When the vacancy–Si complex (Vac_N–Si_B) in h-BN (at the measured lattice, charge -1, spin 1/2, about C2 symmetry, nucleus: B with 3 N at 1.43 to 1.47 Å, 3.02 Å from the atom with the most spin, mean of 2 alike) is calculated with HSE06 hybrid DFT (remark: in a test radical the isotropic part was over 25% off the all-electron value), the smallest-magnitude principal value of the ¹¹B hyperfine tensor is 1.91 MHz, the principal ¹¹B hyperfine coupling constant with the second-largest absolute value is 2.33 MHz, the largest-magnitude principal value of the ¹¹B hyperfine tensor is 3.88 MHz and the core contribution to A_iso(¹¹B) is -0.45 MHz.